Calculated properties

free pair of neutral magnesium and arsenic atoms, lowest state found, referenced to the free atoms
functional: scalar-relativistic LDA
remark: not checked against measurements
V(r = 1.1 Å): 42.39 eV
V(r = 1.2 Å): 29.02 eV
V(r = 1.3 Å): 20.14 eV
V(r = 1.4 Å): 14.01 eV
V(r = 1.5 Å): 9.656 eV
V(r = 1.6 Å): 6.179 eV

free pair of neutral neon and tin atoms, lowest state found, referenced to the free atoms
functional: scalar-relativistic CCSD(T)
remark: not checked against measurements
V(r = 1.8 Å): 2.722 eV
V(r = 2 Å): 1.278 eV
V(r = 2.2 Å): 0.606 eV
V(r = 2.4 Å): 0.280 eV
V(r = 2.6 Å): 0.121 eV
V(r = 2.8 Å): 0.044 eV

free pair of neutral nitrogen and argon atoms, lowest state found, referenced to the free atoms
functional: scalar-relativistic Hartree-Fock
remark: not checked against measurements
V(r = 2.4 Å): 0.608 eV
V(r = 2.6 Å): 0.311 eV
V(r = 2.8 Å): 0.157 eV
V(r = 3 Å): 0.078 eV

an isolated pair of neutral Ni and Zn atoms, lowest electronic state found, relative to the separate atoms
functional: scalar-relativistic LDA
remark: not checked against measurements
V(r = 0.6 Å): 688.7 eV
V(r = 0.7 Å): 408.0 eV
V(r = 0.8 Å): 244.7 eV
V(r = 0.9 Å): 146.3 eV
V(r = 1 Å): 88.65 eV
V(r = 1.1 Å): 53.60 eV

an isolated pair of neutral Zr and Ba atoms, lowest electronic state found, relative to the separate atoms
functional: scalar-relativistic PBE0
remark: not checked against measurements
V(r = 2.4 Å): -0.359 eV
V(r = 2.6 Å): -0.959 eV

free pair of neutral boron and magnesium atoms, lowest state found, referenced to the free atoms
functional: scalar-relativistic Hartree-Fock
remark: not checked against measurements
V(r = 0.7 Å): 70.65 eV
V(r = 0.8 Å): 46.48 eV
V(r = 0.9 Å): 32.36 eV
V(r = 1 Å): 23.45 eV
V(r = 1.1 Å): 17.28 eV
V(r = 1.2 Å): 12.68 eV

free pair of neutral carbon and iron atoms, lowest state found, referenced to the free atoms
functional: scalar-relativistic ωB97M-V
remark: not checked against measurements
V(r = 0.35 Å): 898.8 eV
V(r = 0.4 Å): 643.5 eV
V(r = 0.45 Å): 468.6 eV
V(r = 0.5 Å): 341.3 eV
V(r = 0.6 Å): 180.1 eV
V(r = 0.7 Å): 94.55 eV

free pair of neutral magnesium and palladium atoms, lowest state found, referenced to the free atoms
functional: scalar-relativistic MP2
remark: not checked against measurements; less sure, as one determinant describes the pair poorly
V(r = 0.6 Å): 604.4 eV

free pair of neutral beryllium and technetium atoms, lowest state found, referenced to the free atoms
functional: scalar-relativistic Hartree-Fock
remark: not checked against measurements
V(r = 1.4 Å): 6.527 eV
V(r = 1.5 Å): 4.638 eV
V(r = 1.6 Å): 3.356 eV
V(r = 1.8 Å): 1.852 eV
V(r = 2 Å): 0.873 eV

free pair of neutral carbon and fluorine atoms, lowest state found, referenced to the free atoms
functional: scalar-relativistic MP2
remark: not checked against measurements
V(r = 0.6 Å): 72.90 eV
V(r = 0.7 Å): 33.66 eV
V(r = 0.8 Å): 13.53 eV
V(r = 0.9 Å): 2.914 eV
V(r = 1 Å): -2.380 eV
V(r = 1.1 Å): -4.812 eV

free pair of neutral arsenic and krypton atoms, lowest state found, referenced to the free atoms
functional: scalar-relativistic Hartree-Fock
remark: not checked against measurements
V(r = 1.3 Å): 49.34 eV
V(r = 1.4 Å): 34.24 eV
V(r = 1.5 Å): 23.94 eV
V(r = 1.6 Å): 16.96 eV
V(r = 1.8 Å): 9.018 eV
V(r = 2 Å): 5.367 eV

free pair of neutral fluorine and sulfur atoms, lowest state found, referenced to the free atoms
functional: scalar-relativistic ωB97M-V
remark: not checked against measurements
V(r = 1.4 Å): -2.887 eV

an isolated pair of neutral Rb and Zr atoms, lowest electronic state found, relative to the separate atoms
functional: scalar-relativistic r2SCAN
remark: not checked against measurements; r2SCAN's free Zr atom has a configuration that isn't the lowest in CCSD(T)
V(r = 1.1 Å): 136.6 eV
V(r = 1.2 Å): 92.89 eV
V(r = 1.3 Å): 63.48 eV
V(r = 1.4 Å): 43.67 eV
V(r = 1.5 Å): 30.28 eV
V(r = 1.6 Å): 20.84 eV

free pair of neutral antimony and lanthanum atoms, lowest state found, referenced to the free atoms
functional: scalar-relativistic r2SCAN
remark: not checked against measurements
V(r = 0.8 Å): 772.6 eV
V(r = 0.9 Å): 492.2 eV
V(r = 1 Å): 319.0 eV
V(r = 1.1 Å): 212.5 eV

free pair of neutral chlorine and gold atoms, lowest state found, referenced to the free atoms
functional: scalar-relativistic PBE0
remark: not checked against measurements
V(r = 1.3 Å): 33.81 eV
V(r = 1.4 Å): 20.36 eV
V(r = 1.5 Å): 11.52 eV
V(r = 1.6 Å): 5.753 eV
V(r = 1.8 Å): -0.267 eV
V(r = 2 Å): -2.431 eV

free pair of neutral phosphorus and sulfur atoms, lowest state found, referenced to the free atoms
functional: scalar-relativistic MP2
remark: not checked against measurements
V(r = 0.125 Å): 11998.1 eV
V(r = 0.15 Å): 8767.6 eV
V(r = 0.2 Å): 5073.7 eV
V(r = 0.25 Å): 3188.6 eV
V(r = 0.3 Å): 2156.8 eV
V(r = 0.35 Å): 1559.3 eV

free pair of neutral potassium and rhenium atoms, lowest state found, referenced to the free atoms
functional: scalar-relativistic PBE0
remark: not checked against measurements
V(r = 0.3 Å): 8177.4 eV
V(r = 0.35 Å): 5466.4 eV
V(r = 0.4 Å): 3764.2 eV
V(r = 0.45 Å): 2641.6 eV
V(r = 0.5 Å): 1897.6 eV
V(r = 0.6 Å): 1049.8 eV

free pair of neutral carbon and titanium atoms, lowest state found, referenced to the free atoms
functional: scalar-relativistic Hartree-Fock
remark: not checked against measurements
V(r = 0.1 Å): 9702.5 eV
V(r = 0.125 Å): 6813.3 eV
V(r = 0.15 Å): 5025.2 eV
V(r = 0.2 Å): 2961.0 eV
V(r = 0.25 Å): 1856.9 eV
V(r = 0.3 Å): 1225.5 eV

free pair of neutral silicon and chlorine atoms, lowest state found, referenced to the free atoms
functional: scalar-relativistic LDA
remark: not checked against measurements
V(r = 0.9 Å): 99.33 eV
V(r = 1 Å): 66.50 eV
V(r = 1.1 Å): 42.48 eV
V(r = 1.2 Å): 25.45 eV
V(r = 1.3 Å): 13.92 eV
V(r = 1.4 Å): 6.363 eV

free pair of neutral scandium and arsenic atoms, lowest state found, referenced to the free atoms
functional: scalar-relativistic Hartree-Fock
remark: not checked against measurements
V(r = 2 Å): 1.934 eV
V(r = 2.2 Å): 0.663 eV

free pair of neutral bromine and antimony atoms, lowest state found, referenced to the free atoms
functional: scalar-relativistic CCSD(T)
remark: not checked against measurements
V(r = 1.6 Å): 17.62 eV
V(r = 1.8 Å): 5.899 eV
V(r = 2 Å): 0.535 eV
V(r = 2.2 Å): -1.708 eV
V(r = 2.4 Å): -2.440 eV

free pair of neutral sodium and zirconium atoms, lowest state found, referenced to the free atoms
functional: scalar-relativistic MP2
remark: not checked against measurements
V(r = 1.3 Å): 27.47 eV
V(r = 1.4 Å): 18.84 eV
V(r = 1.5 Å): 12.88 eV
V(r = 1.6 Å): 8.926 eV

an isolated pair of neutral V and Cs atoms, lowest electronic state found, relative to the separate atoms
functional: scalar-relativistic Hartree-Fock
remark: not checked against measurements
V(r = 0.3 Å): 7989.1 eV
V(r = 0.35 Å): 5410.2 eV
V(r = 0.4 Å): 3822.1 eV
V(r = 0.45 Å): 2775.9 eV
V(r = 0.5 Å): 2024.9 eV
V(r = 0.6 Å): 1108.7 eV

free pair of neutral copper and rhenium atoms, lowest state found, referenced to the free atoms
functional: scalar-relativistic r2SCAN
remark: not checked against measurements
V(r = 0.8 Å): 420.2 eV
V(r = 0.9 Å): 246.9 eV

an isolated pair of neutral V and La atoms, lowest electronic state found, relative to the separate atoms
functional: scalar-relativistic Hartree-Fock
remark: not checked against measurements
V(r = 2.2 Å): 2.347 eV

free pair of neutral selenium and strontium atoms, lowest state found, referenced to the free atoms
functional: scalar-relativistic CCSD(T)
remark: not checked against measurements
V(r = 0.8 Å): 393.7 eV
V(r = 0.9 Å): 255.4 eV
V(r = 1 Å): 170.8 eV
V(r = 1.1 Å): 115.3 eV
V(r = 1.2 Å): 77.96 eV
V(r = 1.3 Å): 52.68 eV

free pair of neutral lithium and cadmium atoms, lowest state found, referenced to the free atoms
functional: scalar-relativistic LDA
remark: not checked against measurements
V(r = 0.35 Å): 847.1 eV
V(r = 0.4 Å): 596.1 eV
V(r = 0.45 Å): 431.5 eV
V(r = 0.5 Å): 320.9 eV
V(r = 0.6 Å): 189.7 eV
V(r = 0.7 Å): 118.0 eV

free pair of neutral ruthenium and lead atoms, lowest state found, referenced to the free atoms
functional: scalar-relativistic MP2
remark: not checked against measurements; lacks spin-orbit coupling, which matters here; less sure, as one determinant describes the pair poorly
V(r = 1.5 Å): 32.75 eV

free pair of neutral iron and cadmium atoms, lowest state found, referenced to the free atoms
functional: scalar-relativistic MP2
remark: not checked against measurements
V(r = 0.8 Å): 348.7 eV
V(r = 0.9 Å): 218.7 eV
V(r = 1 Å): 141.6 eV
V(r = 1.1 Å): 92.57 eV
V(r = 1.2 Å): 60.05 eV
V(r = 1.4 Å): 26.20 eV

free pair of neutral silver and tungsten atoms, lowest state found, referenced to the free atoms
functional: scalar-relativistic ωB97M-V
remark: not checked against measurements; lacks spin-orbit coupling, which matters here
V(r = 1.1 Å): 156.3 eV
V(r = 1.2 Å): 99.29 eV
V(r = 1.3 Å): 63.72 eV
V(r = 1.4 Å): 41.30 eV
V(r = 1.5 Å): 26.70 eV
V(r = 1.6 Å): 17.14 eV

free pair of neutral germanium and hafnium atoms, lowest state found, referenced to the free atoms
functional: scalar-relativistic MP2
remark: not checked against measurements; lacks spin-orbit coupling, which matters here
V(r = 1 Å): 173.5 eV
V(r = 1.1 Å): 109.7 eV
V(r = 1.2 Å): 69.53 eV
V(r = 1.3 Å): 44.09 eV
V(r = 1.4 Å): 27.75 eV
V(r = 1.5 Å): 17.14 eV

free pair of neutral hydrogen and neon atoms, lowest state found, referenced to the free atoms
functional: scalar-relativistic ωB97M-V
remark: not checked against measurements
V(r = 0.05 Å): 2137.4 eV
V(r = 0.07 Å): 1381.3 eV
V(r = 0.1 Å): 843.0 eV
V(r = 0.125 Å): 604.0 eV
V(r = 0.15 Å): 450.4 eV
V(r = 0.2 Å): 268.1 eV